Computed values

CH₃CHO_ads on platinum (111) / rev-vdW-DF2 (remark: this method missed its lab check) / Ead (negative = bound): -0.59 eV / reaction energy to form it from the gases CH₄, H₂O and H₂: 1.96 eV
the reaction Al(CH3)2Cl* → Al(CH3)2* + Cl* on Al-terminated Al3Ta(110) precovered with 8.6 C per nm², 1.4 nm² cell / optB88-vdW//rev-vdW-DF2 (remark: the same calculation in rev-vdW-DF2 missed its lab check on clean surfaces' barriers; the surface itself rearranges; the layer rearranges into a higher form than its reference, and a lower one may exist; the layer rearranges into a lower form than its reference; the layer has a lower arrangement that the search missed; may include a further rebuilding of the surface; further bonds break past the saddle) / activation energy of the reverse reaction from the separately adsorbed products: 1.07 eV
α-quartz GeO₂, hydrogen in an interstitial position complexed with germanium-site aluminum, charge +1, spin 1/2, about C1 symmetry, nucleus: O with 1 Al at 1.82 Å and 1 Ge at 1.83 Å, with the most spin / HSE06 (remark: HSE06, which gave the structure, may spread the hole too far) / atomic p spin population ρp (PAW sphere): 0.639 electrons
interstitial O in amorphous In-Ga-Zn oxide (In:Ga:Zn = 4:2:3), at a site where it rests at charge 0 as a peroxide ion, with O bonded to Zn at 1.91 Å, In at 2.18 Å, and O bonded to In at 2.22 Å, In at 2.28 Å, In at 2.31 Å / DD-PBE0 (remark: a learned potential made the glass; not checked against measurements, and a related check on crystals missed; a single hole may be bound too weakly; one site in one model; a lower form of another sort isn't counted) / effective Hubbard correlation energy U of the defect: -0.68 eV
amorphous InGaZnO_x (In/Ga/Zn molar ratio 2/1/2), Ga atom (bonded to 4 O; 2.74 Å from the defect) at interstitial H (charge -1; as H on metal; nearest metals In at 1.8 Å, Zn at 1.9 Å, Ga at 2.7 Å, Zn at 2.8 Å and In at 3.6 Å) / r2SCAN (remark: not checked against measurements; a learned potential made the glass; usually not the lowest form at this charge; includes a lasting rearrangement of the glass; without the cell's charged background, about 0.2 eV higher per unit of positive charge; with the core hole its sign may differ) / initial-state contribution to the Ga 1s binding energy shift from the average over Ga atoms in the defect-free film: 0.06 eV / Ga 1s BE shift (initial state only, same atom, defective minus pristine): -0.02 eV
rhodium replacing one host atom in the outermost plane of the tantalum (110) surface / BEEF-vdW on rescaled rev-vdW-DF2 geometries (remark: the same calculation in rev-vdW-DF2 missed its lab check on pure metals) / substitutional formation energy E_form (Rh supplied by solid rhodium, Ta removed to solid tantalum): -1.46 eV / segregation energy E_seg with respect to the same type of site at a depth of 4.6 Å (negative if this site is favoured): -0.16 eV
amorphous Si₄O₅N₂ network, reaction Si-O + H2 → Si-H + H-O of one molecule with one Si-O bond, one representative site, d(Si–O) = 1.62 Å, ∠Si–O–Si = 124°, attacked Si bound to 3 O + 1 N, leaving O to 2 Si / PBE0-D3(BJ) on r²SCAN+rVV10 geometries (remark: barely checked against measurements; a learned potential made the glass; probably about 0.2 eV too low, to judge by coupled cluster on molecules; the attacked bond doesn't fully break) / barrier height ΔE‡ relative to the infinitely separated molecule and glass: 2.50 eV / ΔE‡ relative to the molecule's lowest minimum beside the bond: 2.59 eV
amorphous In-Zn oxide (In:Zn = 1:3), O atom (bonded to 2 In and 2 Zn; 3.48 Å from the defect) at interstitial H (charge +1; as a hydroxyl; nearest metals Zn at 2.4 Å, Zn at 2.5 Å, In at 2.6 Å, In at 2.7 Å and In at 2.7 Å) / r2SCAN (remark: not checked against measurements; a learned potential made the glass; without the cell's charged background, about 0.2 eV higher per unit of positive charge; with the core hole its sign may differ) / initial-state contribution to the O 1s binding energy shift from the average over O atoms in the defect-free film: -0.09 eV / O 1s BE shift (initial state only, same atom, defective minus pristine): 0.12 eV